Calculated properties

| Crystal | Symmetry | Method | ΔE_f [eV atom⁻¹] |
|---|---|---|---|
| La5Al3Ti3O18 | P-1 | HSE | -3.40 |